With r2SCAN+rVV10, we obtain for a neutral Nb vacancy in NbS4 (C2/c) (Nb-rich) a unrelaxed formation energy of 5.97 eV and a change of net moment of 1 μB.
Calculations on a neutral Co vacancy in YCo$_{9}$Si$_{2}$ (I4$_{1}$/amd) (under Co-rich conditions, 32i site with fractional coordinates 0.12, 0.04, 0.19) with r²SCAN yield a unrelaxed formation energy of 1.55 eV and a change of net moment of -0.5 μB.
With r²SCAN, we obtain for a neutral Pt vacancy in La$_{4}$Pt$_{2}$Ag$_{5}$ (P2/m) (Pt-rich growth conditions) a unrelaxed formation energy of 2.51 eV and a change of net moment of 0.0 μB.
Calculations on a neutral Se vacancy in In$_{2}$SeS$_{2}$ (I4$_{1}$md) (Se-rich growth conditions) with r2SCAN+rVV10 yield a unrelaxed formation energy of 2.43 eV and a change of net moment of 0.0 μB.